DFT results

## La2NiGeO6 (No. 12), aluminum at the germanium position (Al_{Ge}), 1/4 substitution
DFT-r2SCAN results
remark: not the ground state
substitution energy: -2.52 eV

## 211 MAX phase Ta2AlC, nickel at the aluminum position (Ni_{Al}), 1/8 substitution
MS1 results
remark: doubtful: it includes the strain energy of another functional's geometry
substitution energy: 1.14 eV

## HfTaGaC (No. 164), germanium at the gallium position (Ge_{Ga}), 1/8 substitution
DFT-PBEsol results
substitution energy: -0.20 eV

## SrCa2Cu2 (P4/mbm), Hf substituting for Sr, 1 in 6
SevenNet-l3i5 (machine-learned potential) results
substitution energy: 1.19 eV

## CdZnSeTe (No. 24), antimony at the selenium position (Sb_{Se}) (site 2 of 2), 1/8 substitution
DFT-PBEsol results
remark: doubtful
substitution energy: 1.82 eV

## Ga3Al4P7 (No. 44), tin at the aluminum position (Sn_{Al}) (site 1 of 2), 1/8 substitution
MACE-MPA-0+D3(BJ) (machine-learned potential) results
substitution energy: 1.37 eV

## Ti2Ni2Al (P4/mbm), Cu substituting for Ni, 1 in 12
PET-OMat-S (machine-learned potential) results
substitution energy: 0.66 eV

## NiAs-type TiS, bismuth at the titanium position (Bi_{Ti}), 1/18 substitution
r2SCAN+SOC results
substitution energy: 6.10 eV

## L12 TaRh3 (No. 221), iron at the tantalum position (Fe_{Ta}), 1/8 substitution
DFT-r2SCAN results
substitution energy: 2.29 eV

## D022 VPt3, lithium at the platinum position (Li_{Pt}) (site 2 of 2), 1/24 substitution
SevenNet-0 (machine-learned potential) results
substitution energy: -0.36 eV

## Co2ZrSi2 (No. 139), scandium at the cobalt position (Sc_{Co}), 1/10 substitution
DFT-PBEsol results
substitution energy: 1.99 eV

## Ba2Au4AgZn3 (C222), Sr substituting for Ba, 1 in 6
PET-OMat-S (machine-learned potential) results
substitution energy: -0.01 eV

## orthorhombic perovskite LaYO3, arsenic at the oxygen position (As_{O}) (4-fold site), 1/24 substitution
DFT-HSE06 results
substitution energy: 7.30 eV

## YGeS (No. 139), indium at the germanium position (In_{Ge}), 1/10 substitution
DFT-HSE06 results
remark: doubtful: it includes the strain energy of another functional's geometry
substitution energy: 0.22 eV

## Ga4Al4NP7 (No. 1), indium at the gallium position (In_{Ga}) (site 1 of 4), 1/8 substitution
DFT-HSE06 results
substitution energy: 0.66 eV

## Hf2Ni2GaBi (Fdd2), Se substituting for Bi, 1 in 4
SCAN+rVV10 results
remark: doubtful: it includes the strain energy of another functional's geometry
substitution energy: -0.22 eV